{"formula": "gas-phase reaction Al(EtCp)(CH3)2 → Al(EtCp)(CH3) + CH3", "xc": "RPBE//PBE0-D3(BJ)", "remark": "not checked against measurements", "reaction enthalpy at 298 K [kJ/mol]": 272.7}
{"formula": "the gas-phase reaction AlH(CH3)Br → Al(CH3)Br + H", "xc": "rev-vdW-DF2//PBE0-D3(BJ)", "remark": "not checked against measurements", "reaction enthalpy at 298 K [kJ/mol]": 337.2}
{"formula": "the gas-phase reaction GaMe2Cl + NH3 → GaMeCl(NH2) + CH4", "xc": "PBE0-D3(BJ)", "remark": "not checked against measurements", "reaction enthalpy at 298 K [kJ/mol]": -48.8, "reaction entropy at 298 K and 1 bar [J/(mol K)]": -7}
{"formula": "the gas-phase reaction CH2CHNH2 → CH2CNH + H2", "xc": "PBE0-D3(BJ)", "remark": "not checked against measurements", "reaction enthalpy at 298 K [kJ/mol]": 142.0, "reaction entropy at 298 K and 1 bar [J/(mol K)]": 114}
{"formula": "gas-phase reaction Zn(OtBu)2 → Zn(OH)(OtBu) + Me2C=CH2", "xc": "r²SCAN-D4//PBE0-D3(BJ)", "remark": "not checked against measurements", "reaction enthalpy at 298 K [kJ/mol]": 63.6}
{"formula": "the gas-phase reaction TaCl5 + NH3 → TaCl4(NH2) + HCl", "xc": "PBE0-D3(BJ)", "remark": "not checked against measurements", "reaction enthalpy at 298 K [kJ/mol]": 18.6, "reaction entropy at 298 K and 1 bar [J/(mol K)]": 2}
{"formula": "gas-phase reaction WOBr3 → WBr3 + O", "xc": "PBE0-D3(BJ)", "remark": "not checked against measurements", "reaction enthalpy at 298 K [kJ/mol]": 655.8, "reaction entropy at 298 K and 1 bar [J/(mol K)]": 129}
{"formula": "gas-phase reaction WOCl2 → WOCl + Cl", "xc": "ωB97M(2)//PBE0-D3(BJ)", "remark": "a ground state's spin is unsure", "reaction enthalpy at 298 K [kJ/mol]": 449.3}
{"formula": "the gas-phase reaction Rh(CH2CHCH2)(CO)2 → Rh(CH2CHCH2)(CO) + CO", "xc": "optB88-vdW//PBE0-D3(BJ)", "remark": "not checked against measurements", "reaction enthalpy at 298 K [kJ/mol]": 198.2}
{"formula": "the gas-phase ligand exchange RhCp(CO)2 + AlCl3 → RhCl(CO)2 + AlCpCl2", "xc": "PW6B95-D3(BJ)//ωB97X-D3(BJ)", "remark": "not checked against measurements", "reaction enthalpy at 298 K [kJ/mol]": 140.6}
{"formula": "gas-phase reaction PH2Et → PH + C2H6", "xc": "ωB97M-V//PBE0-D3(BJ)", "remark": "not checked against measurements", "reaction enthalpy at 298 K [kJ/mol]": 200.2, "Gibbs energy of reaction at 298 K and 1 bar [kJ/mol]": 160, "Gibbs energy of reaction at 500 K and 1 bar [kJ/mol]": 133, "Gibbs energy of reaction at 700 K and 1 bar [kJ/mol]": 106}
{"formula": "gas-phase abstraction from TiBr4 by atomic hydrogen to form TiBr3 and HBr", "xc": "PBE0-D3(BJ)//ωB97X-D3(BJ)", "remark": "the same calculation in ωB97M-V missed its lab check on transition metals' reaction enthalpies", "reaction enthalpy at 298 K [kJ/mol]": -57.5}